DFT results

compound  case  functional  remark  IR band intensity per simulation cell (electric field along the surface normal) [km/mol]
amorphous SiO2 surface model (OH coverage = 4.1 nm⁻²)  band of the Si-O stretch of OH bonded to Si (mixed with the motion of the slab's own bonds; the lower in wavenumber of 2 such; 2 modes per cell) at the reacting site after the step O-H* + SiH3(NiPr2) → O-SiH3* + HNiPr2, cell covering 1.5 square nanometres  PBEsol  not checked against measurements; one small patch, and a learned potential made the glass; the product may have lower forms  51
silicon (001) (clean, 2x1 reconstruction)  band of the antisymmetric Ge-H stretch of GeH2 bonded to Ge and Si (one mode per cell) at the reacting site after the step Ge2H6(g) → Ge2H5* + H* (at neighbouring atoms of two dimers in one row (bare Si and bare Si)), cell covering 2.4 square nanometres  rev-vdW-DF2  not checked against measurements; the product may have lower forms  4.9
amorphous InGaZnO4 surface model (OH coverage = 6.9 nm⁻²)  band of the bend of OH bonded to Ga and W (mixed with the W-F stretch of F bonded to W; the lower in wavenumber of 2 such; one mode per cell) at the reacting site before the step O-H* + O-WF5* → (O)2WF4* + HF (earlier: WF6 binds at O-H and loses F as HF), cell covering 1.2 square nanometres  r2SCAN+rVV10  not checked against measurements; one small patch, and a learned potential made the glass  16